| crystal | symmetry | functional | enthalpy of formation [eV/atom] |
|---|---|---|---|
| tetragonal Nb3Ru4Cu | I4/mmm | SevenNet-0 (machine-learned potential) | -0.18 |